{"formula": "layered hexagonal GaN alloyed with Y (16.7% of the cation sublattice), flat layers imposed", "case": "in-plane cell vectors of the wurtzite phase's (0001) plane scaled by +3% biaxial strain, one special quasi-random Ga₄₀Y₈N₄₈ cell", "xc": "HSE06 on r2SCAN+rVV10 geometries", "remark": "this method missed its lab check", "calculated band gap (counting any defect levels) [eV]": 2.5}
{"formula": "polar orthorhombic (Pca21) ZrO2 with Si on 6.25% of the cation sites", "case": "(001) film at -2% biaxial strain, one quasi-random Zr30Si2O64 cell, uniform polarization reversal with oxygen crossing the cation planes, through Pbcm", "xc": "HSE06 on r2SCAN+rVV10 geometries", "calculated band gap (at the transition state) [eV]": 5.4}
{"formula": "16-formula-unit anatase TiO₂ cell containing 1 substitutional Ba_Ti and 2 interstitial H_i", "case": "lowest-energy configuration found, zero stress, space group C2", "xc": "DD-PBE0 on r2SCAN+rVV10 geometries", "remark": "not checked against measurements", "calculated band gap [eV]": 3.5}
{"formula": "tetragonal (P42/nmc) HfO2", "case": "clamped to the polar phase's (011) plane at +2% biaxial strain, in its own lowest orientation", "xc": "DFT (LDA)", "remark": "not checked against measurements; the tetragonal cell is distorted, and is tetragonal only on average", "calculated band gap [eV]": 4.1}
{"formula": "Hf₀.₅Zr₀.₅O₂, non-polar orthorhombic phase (Pbcn), W on 6.25% and compensating vacancies on 3.12% of cation sites", "case": "unstressed, disorder represented by a single Zr₁₅Hf₁₄W₂O₆₄ quasirandom cell", "xc": "HSE06 on r2SCAN+rVV10 geometries", "remark": "not checked against measurements", "calculated band gap (counting any defect levels) [eV]": 4.2}
{"formula": "monoclinic (P21/c) Hf0.5Zr0.5O2 with Ga on 6.25% of the cation sites and compensating vacancies on 1.56% of the O sites", "case": "stress-free, one quasi-random Hf15Zr15Ga2O63 cell", "xc": "DFT-PBEsol", "remark": "not checked against measurements", "calculated band gap (counting any defect levels) [eV]": 3.7}
{"formula": "rutile TiO2 with 1 Zn for Ti and 1 O vacancy in 16 formula units", "case": "lowest arrangement found, stress-free, space group Cm", "xc": "DD-PBE0 on r2SCAN+rVV10 geometries", "remark": "not checked against measurements", "calculated band gap [eV]": 3.3}
{"formula": "charge-compensated Mg-doped tetragonal Hf₀.₅Zr₀.₅O₂ (P42/nmc) with Mg on 3.12% of cation sites and vacancies on 1.56% of O sites", "case": "in-plane lattice fixed to the polar phase's (001) plane at +1% biaxial strain, most stable orientation of this phase, one Zr₁₆Hf₁₅MgO₆₃ special quasirandom structure", "xc": "DFT (LDA)", "remark": "not checked against measurements; the tetragonal cell is distorted, and is tetragonal only on average", "calculated band gap (counting any defect levels) [eV]": 4.0}
{"formula": "polar orthorhombic (Pca21) Hf₀.₅Zr₀.₅O₂", "case": "(001) film, -2% biaxial strain, Hf₁₆Zr₁₆O₆₄ SQS cell, homogeneous polarization switching via Pbcm with O crossing the cation planes", "xc": "HSE06 on r2SCAN+rVV10 geometries", "calculated band gap (at the transition state) [eV]": 5.6}
{"formula": "Ca-substituted m-phase HfO₂ (P21/c) with a Ca cation fraction of 6.25% and a compensating O-vacancy fraction of 3.12%", "case": "in-plane lattice fixed to the polar phase's (111) plane at +2% biaxial strain, most stable orientation of this phase, one Hf₃₀Ca₂O₆₂ special quasirandom structure", "xc": "DFT (LDA)", "remark": "not checked against measurements", "calculated band gap (counting any defect levels) [eV]": 3.5}
{"formula": "180° domain wall of (010) orientation in Hf₀.₅Zr₀.₅O₂ in its polar orthorhombic Pca2_1 structure", "case": "with the tetragonal pattern reversed and the polar layers shifted by half a cell, cations ordered in planes that alternate along c", "xc": "r2SCAN+rVV10", "remark": "not checked against measurements", "calculated band gap (of a single domain, on the supercell's k-mesh) [eV]": 4.5, "calculated band gap (with the walls, on the supercell's k-mesh) [eV]": 3.9, "valence band edge relative to a single domain's [eV]": 0.43, "conduction band edge relative to a single domain's [eV]": -0.16}
{"formula": "wz-AlN with a cation-site B concentration of 4.17%", "case": "(0001) film, in-plane biaxial strain -2%, a single quasi-random Al₄₆B₂N₄₈ configuration", "xc": "r2SCAN+rVV10", "remark": "the same calculation in HSE06 missed its lab check", "calculated band gap (counting any defect levels) [eV]": 5.3}
{"formula": "AlN (wurtzite), B content 4.17% and Lu content 4.17% of cation sites", "case": "unstressed, disorder represented by a single Al₄₄B₂Lu₂N₄₈ quasirandom cell", "xc": "r2SCAN+rVV10", "remark": "the same calculation in HSE06 missed its lab check", "calculated band gap (counting any defect levels) [eV]": 4.7}
{"formula": "wurtzite AlN with O on 12.5% of the anion sites and compensating vacancies on 4.17% of the cation sites", "case": "stress-free, Al46N42O6 cell, lowest unconstrained path found for polarization reversal in 48 formula units", "xc": "HSE06 on r2SCAN+rVV10 geometries", "calculated band gap (at the transition state) [eV]": 5.1}
{"formula": "layered hexagonal Al₀.₇₅Sc₀.₂₅N alloyed with La (8.33% of the cation sublattice), flat layers imposed", "case": "in-plane cell vectors of the wurtzite phase's (0001) plane scaled by +1% biaxial strain, one special quasi-random Al₃₂Sc₁₂La₄N₄₈ cell", "xc": "DFT-r2SCAN", "remark": "the same calculation in HSE06 missed its lab check", "calculated band gap (counting any defect levels) [eV]": 1.9}
{"formula": "layered hexagonal (held flat) AlN with Zn on 12.5% of the cation sites and Mo on 4.17% of the cation sites", "case": "stress-free, one quasi-random Al40Zn6Mo2N48 cell", "xc": "HSE06 on r2SCAN+rVV10 geometries", "remark": "this method missed its lab check; a structure has almost no gap, so the k-mesh may be too coarse", "calculated band gap (counting any defect levels) [eV]": 0.7}
{"formula": "stack of α-In2Se3-type In2S3 (fourfold side up), α-In2Se3-type In2S3 (fourfold side down) and α-In2Se3-type In2S3 (fourfold side up) (bottom to top) in AcBbA BcCaB CbAaC stacking", "case": "stacking sequence read from the bottom up, capital letters denote anions", "xc": "optB86b-vdW", "remark": "not checked against measurements", "calculated band gap [eV]": 0.8}
{"formula": "ZrO₂ (polar orthorhombic, Pca2_1) co-doped with La on 3.12% and Gd on 3.12% of cation sites, with charge-compensating vacancies on 1.56% of the O sublattice", "case": "stress-free, one Zr₃₀LaGdO₆₃ SQS, homogeneous ferroelectric reversal along the tetragonal-mediated path", "xc": "HSE06 on r2SCAN+rVV10 geometries", "remark": "4f levels left out", "calculated band gap (at the transition state) [eV]": 5.0}
{"formula": "polar Pca2₁ phase of Hf₀.₅Zr₀.₅O₂ with 6.25 cat.% Ti", "case": "in-plane lattice fixed to the polar phase's (111) plane at -1% biaxial strain, most stable orientation of this phase, one Hf₁₅Zr₁₅Ti₂O₆₄ special quasirandom structure", "xc": "HSE06 on r2SCAN+rVV10 geometries", "remark": "not checked against measurements", "calculated band gap (counting any defect levels) [eV]": 4.7}
{"formula": "HfO₂:La,F (antipolar Pbca, La = 12.5% of cations, F = 6.25% of anions)", "case": "unstressed, disorder represented by a single Hf₂₈La₄O₆₀F₄ quasirandom cell", "xc": "HSE06 on r2SCAN+rVV10 geometries", "remark": "not checked against measurements", "calculated band gap (counting any defect levels) [eV]": 5.9}
{"formula": "Lu,Ta co-doped antipolar orthorhombic Pbca ZrO₂ with 3.12% Lu and 3.12% Ta on the cation sites", "case": "unstressed, disorder represented by a single Zr₃₀LuTaO₆₄ quasirandom cell", "xc": "DFT-r2SCAN", "remark": "not checked against measurements", "calculated band gap (counting any defect levels) [eV]": 4.1}
{"formula": "rock salt AlN with Mg on 8.33% of the cation sites and Zr on 8.33% of the cation sites", "case": "stress-free, one quasi-random Al40Mg4Zr4N48 cell", "xc": "DFT (LDA)", "remark": "the same calculation in HSE06 missed its lab check", "calculated band gap (counting any defect levels) [eV]": 1.8}
{"formula": "polar orthorhombic (Pca21) ZrO₂ with La on 6.25% of the cation sites and compensating vacancies on 1.56% of the O sites, with the dopants filling adjacent cation planes in turn, normal to the polar phase's b axis", "case": "variable-cell relaxation to zero stress, Zr₃₀La₂O₆₃ supercell", "xc": "r2SCAN+rVV10", "remark": "not checked against measurements", "calculated band gap (counting any defect levels) [eV]": 3.9}
{"formula": "2D SnTe (monolayer, SnS prototype)", "case": "with -2% biaxial strain applied, after relaxing an initially polar structure", "xc": "DFT-PBEsol", "remark": "not checked against measurements; it has no polar well", "calculated band gap [eV]": 0.4}
{"formula": "perovskite SrTiO3 with 2 Na for Sr and 1 O vacancy in 4 formula units", "case": "lowest arrangement found, stress-free, space group Cm", "xc": "HSE06 on r2SCAN+rVV10 geometries", "remark": "not checked against measurements", "calculated band gap [eV]": 4.1}
{"formula": "rock salt AlN with Y on 8.33% of the cation sites", "case": "stress-free, one quasi-random Al44Y4N48 cell", "xc": "HSE06 on r2SCAN+rVV10 geometries", "remark": "this method missed its lab check", "calculated band gap (counting any defect levels) [eV]": 4.1}
{"formula": "wurtzite AlN with Ca on 16.7% of the cation sites and Zr on 16.7% of the cation sites", "case": "(0001) film at +1% biaxial strain, one quasi-random Al32Ca8Zr8N48 cell", "xc": "HSE06 on r2SCAN+rVV10 geometries", "remark": "this method missed its lab check", "calculated band gap (counting any defect levels) [eV]": 2.6}
{"formula": "monoclinic (P21/c) ZrO2 with Al on 6.25% of the cation sites, Ce on 3.12% of the cation sites and compensating vacancies on 1.56% of the O sites", "case": "stress-free, one quasi-random Zr29Al2CeO63 cell", "xc": "HSE06 on r2SCAN+rVV10 geometries", "remark": "not checked against measurements", "calculated band gap (counting any defect levels) [eV]": 3.9}
{"formula": "polar o-Hf₀.₅Zr₀.₅O₂ with 18.8% of the cations replaced by Nd and 4.69% of the O sites left vacant as compensation", "case": "unstressed, disorder represented by a single Hf₁₃Zr₁₃Nd₆O₆₁ quasirandom cell", "xc": "HSE06 on r2SCAN+rVV10 geometries", "remark": "not checked against measurements; the polar phase is strongly distorted; 4f levels left out", "calculated band gap (counting any defect levels) [eV]": 5.2}
{"formula": "wz-AlN with a cation-site Sc concentration of 50%", "case": "(0001) film, +2% biaxial strain, one Al₂₄Sc₂₄N₄₈ SQS, lowest-barrier unconstrained switching path found, 48 f.u.", "xc": "HSE06 on r2SCAN+rVV10 geometries", "calculated band gap (at the transition state) [eV]": 2.3}
{"formula": "monoclinic (P21/c) HfO₂ in which Zr takes 75% of the metal sites by successively filling neighbouring metal planes normal to the a axis of the polar structure", "case": "variable-cell relaxation to zero stress, Zr₂₄Hf₈O₆₄ supercell", "xc": "HSE06 on r2SCAN+rVV10 geometries", "calculated band gap (counting any defect levels) [eV]": 5.3}
{"formula": "polar orthorhombic (Pca21) Hf0.5Zr0.5O2 with Sc on 12.5% of the cation sites and compensating vacancies on 3.12% of the O sites", "case": "stress-free, one quasi-random Hf14Zr14Sc4O62 cell, lowest unconstrained path found for polarization reversal in 32 formula units", "xc": "HSE06 on r2SCAN+rVV10 geometries", "calculated band gap (at the transition state) [eV]": 5.4}